DFT results

crystal; symmetry; functional; wavelength (dip in reflectance) [nm]; reflectance (dip in reflectance) [%]
Nb2NiSe2S4; C2/m; r2SCAN+rVV10; 410; 32
rock-salt LaSe; Fm-3m; r2SCAN+rVV10; 400; 7